Computed values

| formula | symmetry | case | method | shear modulus [GPa] | Young's modulus [GPa] |
|---|---|---|---|---|---|
| Pd14AlSi | P4/mmm | - | r2SCAN meta-GGA | 31 | 88 |
| Dy2CuS | Cmcm | - | r2SCAN meta-GGA | 40 | 104 |
| La3YO | Pm-3m | - | r2SCAN+rVV10 | 31 | 77 |
| Re3N | P-6m2 | - | r2SCAN+rVV10 | 227 | 579 |
| Ba2GaPbN | P21/m | - | r2SCAN+rVV10 | 23 | 58 |
| Li2SnN2 | P-3m1 | - | r2SCAN meta-GGA | 98 | 234 |
| TiSnS2 | R-3m | - | r2SCAN meta-GGA | 26 | 68 |
| Bi6NbO12 | R-3 | - | DFT (PBEsol) | 28 | 76 |
| Y5Hg4Tl | P4/mmm | - | r2SCAN meta-GGA | 29 | 76 |
| CdZn4Te4S | Imm2 | - | r2SCAN+rVV10 | 24 | 62 |
| Ca(N3)2 | Fddd | - | r2SCAN+rVV10 | 27 | 70 |
| Y5Sc4Ga4 | I4/m | - | r2SCAN meta-GGA | 23 | 60 |
| Ho2Sn2O7 | Fd-3m | - | r2SCAN meta-GGA | 105 | 267 |
| PbGeS2 | Pmc21 | - | r2SCAN+rVV10 | 25 | 62 |
| Ca3Ni6RuB2 | R-3m | - | r2SCAN meta-GGA | 56 | 145 |
| Ag2CdGeTe2S2 | C2 | - | r2SCAN meta-GGA | 15 | 41 |
| Rh2Si | Pnma | - | r2SCAN+rVV10 | 86 | 233 |
| Zr3Cu2Tl2 | Cmmm | - | r2SCAN meta-GGA | 47 | 124 |
| SrGa2As2 | P21/c | - | r2SCAN+rVV10 | 29 | 72 |
| YHf4N5 | I4/m | - | r2SCAN meta-GGA | 168 | 414 |
| Tm2TeO6 | P42/mnm | - | r2SCAN meta-GGA | 84 | 218 |
| La6Ir3Sn | P21/m | - | r2SCAN meta-GGA | 18 | 49 |
| Mo5Cr11 | Pm | NSP calculation | r2SCAN+rVV10 | 131 | 339 |
| Ti4NbC4 | I4/m | - | r2SCAN meta-GGA | 159 | 385 |
| Fe2Rh5Ge | Pbam | - | r2SCAN meta-GGA | 96 | 252 |
| Ti8C3N4 | C2/m | - | r2SCAN meta-GGA | 181 | 438 |
| MgNi2Sn2 | P-3m1 | - | r2SCAN meta-GGA | 57 | 145 |
| Ca5Cu2N4 | P4/ncc | - | r2SCAN+rVV10 | 36 | 92 |
| Hf4ON | P21/c | - | r2SCAN meta-GGA | 117 | 290 |
| Y2HfN3 | Immm | - | r2SCAN meta-GGA | 152 | 364 |
| Sb3Te2 | R-3m | - | r2SCAN+rVV10 | 5 | 15 |
| Li2YSi2 | I4/mmm | - | r2SCAN+rVV10 | 46 | 109 |